First-principles data

compound; space group; system; method; distance from Nb to its nearest atom (in the bulk) [Å]; Löwdin charge of Nb (in the bulk) [e]
Ag; #225; substitutional Nb (Ag site) at the 1/2⟨110⟩ dislocation of edge character, b = 1/2⟨110⟩, ξ ∥ ⟨112⟩, (111) glide plane, defect repeated periodically every 9.9 Å along the line; PBEsol; 2.86; -0.25